OFR2 gives P_Se in ordered InTe0.5Se0.5 in No. 166 (25% P) (remark: doubtful: the k-mesh, or the interpolation on it, may be too coarse) a density of states within about 0.4 eV of the Fermi level of 0.358 states/eV per atom. PBEsol gives B_Co^× in MgScCo4B4 in No. 123 (40-atom cell, from the pure elements) a formation energy of 1.67 eV.